DFT results

[r²SCAN] SrW2Ni in P21/m: theoretical density = 9.41 g/cm^3, E_hull (compound itself excluded from the hull) = 90 meV per atom, E_coh = 5.53 eV/atom, DOS(E_F) = 0.59 per eV per atom
[r²SCAN] orthorhombic Cu2 F1 O2 Sc1 in Pnna, no spin: volume per atom = 12.6 Å^3/atom
[r²SCAN+rVV10] La2VTe4 in Pbam: heat of formation = -1.44 eV/atom
[r²SCAN] tetragonal Mn1 N1 Ti1 in P4/mmm: calculated VBM–CBM gap = 0.00 eV
[r²SCAN] trigonal Co1 Ga1 Ge2 in P-3m1: heat of formation = -0.09 eV/atom
[r²SCAN] monoclinic Au2 Bi1 Si3 in P21/m: volume per atom = 21.9 Å^3/atom
[r²SCAN] kagome FeSn in P6/mmm: bulk modulus B = 95 GPa
[r²SCAN] hexagonal Fe2 Ir1 Ni2 in P63/mmc: volume per atom = 12.2 Å^3/atom
[r²SCAN+rVV10] orthorhombic Co1 Mg1 Sb6 in Pmmm: net magnetization = 0.00 μB/atom
[r²SCAN] hexagonal Mn1 N3 Nb2 in P63/mmc: net magnetization = 0.00 μB/atom
[r²SCAN] rhombohedral Al2 S4 Zn1 in R32: clamped-ion permittivity ε_∞ computed with the r2SCAN functional = 3.83
[r²SCAN] Ti3Si in I-4: G-modulus = 65 GPa, elastic modulus (E) = 168 GPa
[r²SCAN+rVV10] orthorhombic Pd2 S1 in Fmm2: theoretical density = 8.14 g/cm^3, E_hull (compound itself excluded from the hull) = 54 meV per atom, E_coh = 4.28 eV/atom, DOS(E_F) = 0.63 per eV per atom
[r²SCAN] tetragonal Ga3 Ge1 Mn4 in P4/mmm, (421) face: E_vac − E_F = 4.31 eV
[r²SCAN] tetragonal Fe2 P1 W1 in I-42m: net magnetization = 1.22 μB/atom
[r²SCAN] cubic Al1 Os1 Ti1 V1 in F-43m: heat of formation = -0.54 eV/atom